Simulation summary

At the r2SCAN + T-matrix and Boltzmann transport level, a substitutional Pd impurity at the C site in 4H-SiC (4H phase, 1×10²⁰ cm⁻³ neutral defects on C h sites) (remark: this method missed its lab check) shows an avg. phonon-defect scattering rate (ΔIFC only, f = 2 THz) of 0.30 ns⁻¹, an avg. phonon-defect scattering rate (ΔIFC only, f = 3 THz) of 1.7 ns⁻¹, an avg. phonon-defect scattering rate (ΔIFC only, f = 4 THz) of 7.0 ns⁻¹, an avg. phonon-defect scattering rate (ΔIFC only, f = 6 THz) of 110 ns⁻¹, an avg. phonon-defect scattering rate (ΔIFC only, f = 8 THz) of 150 ns⁻¹ and an avg. phonon-defect scattering rate (ΔIFC only, f = 12 THz) of 110 ns⁻¹.